- GaAl2As3 (gallium aluminum arsenide) [P3m1], (11-20) facet, 4.0-Å-thick slab: GGA-PBE calculated minimum vertical band gap 2.071 eV
- Nb-W compound NbW [Cmmm], (010) facet, 11.4-Å-thick slab: BLYP (remark: doubtful: it includes the strain energy of another functional's geometry) surface formation energy 2.14 J/m2
- ordered Cd0.25Zn0.75S [P3m1], Cd-site In (In_Cd), site fraction 1/4: GGA-PBE (remark: doubtful: the moment doesn't fit the electron count, so bands are partly filled on this k-mesh) total magnetization of the cell 0.559 μ_B, maximum local spin moment 0.088 μ_B
- D024 HfPd3 [P6_3/mmc], (0001) facet, 20.9-Å-thick slab: GGA-PBEsol (remark: doubtful: it includes the strain energy of another functional's geometry) surface formation energy 1.83 J/m2
- GeSiN2O [P2_1], (001) facet, 14.4-Å-thick slab: revPBE electron affinity (EA) 3.34 eV
- ordered Sn0.2Ge0.8 [C2/m], neutral Sn-on-Ge antisite defect (Sn_Ge) (site 2 of 4), 30-atom cell, Ge-rich growth conditions: PET-OMat-S (machine-learned potential) E_f -0.04 eV
- ordered W0.5Mo0.5S2 [P-6m2], Mo-site vanadium, site fraction 1/4: LDA (remark: doubtful: it includes the strain energy of another functional's geometry) substitution energy 0.04 eV
- ordered AlAs0.25P0.75 [P-43m]: GFN1-xTB (tight binding) V/N 21.4 A^3/atom
- layered hexagonal AlN [P63/mmc], (0001) surface, 10.4 Å film: HSE06@PBE calculated band gap 4.45 eV [lab value: bulk AlN (phase not stated): band gap 6.2 eV (extrapolated to 0 K, Varshni fit)]
- ordered Ge1.5Si1.5N4 [P-6], neutral Ge-on-Si antisite defect (Ge_Si), relative to the pure elements, supercell of 28 atoms: PET-OMat-S (machine-learned potential) E_f 2.50 eV
- Sb2Te3, neutral Te vacancy defect (Vac_Te) (3-fold site) in a sheet, -2% in-plane biaxial strain, 45-atom supercell: PW91 calculated widest band gap in the vicinity of the Fermi level 0.470 eV, calculated occupied-unoccupied gap 0.470 eV
- Fe-Ni compound FeNi6 [C2/m]: GGA-PBE V/N 11.0 A^3/atom
- ScVSi2 (scandium vanadium silicide) [Pmn2_1], (100) facet, 3.6-Å-thick slab: rSCAN electron affinity (EA) 4.28 eV
- ordered ZnS0.8Te0.2 [I-4m2], (100) facet, 5.8-Å-thick slab: LDA surface formation energy 0.59 J/m2
- SiSn [F-43m], neutral Sn vacancy, 32-atom cell, Sn-rich: GGA-PBEsol E_f 3.50 eV
- GaVC2 [R3m], (11-20) surface, 9.8 Å film: optB86b-vdW electron affinity (EA) 4.09 eV